Calculated properties

CaRuNiSi2 (I-4m2), (100) surface, 7.9 Å film by PBEsol → surface energy 1.88 J/m2
ZrAgAl (P63/mmc), (11-20) surface, 9.1 Å film by rev-vdW-DF2 (remark: doubtful: it includes the strain energy of another functional's geometry) → surface energy 1.65 J/m2